Al11CrCa (#12) by r2SCAN => fractional change in magnetic moment per fractional change in volume 2.29, B 78.8 GPa
Ir2Pt3 (R-3m) by r2SCAN => Ir–Ir nearest-neighbor distance 2.65 Å, Pt–Pt nearest-neighbor distance 2.76 Å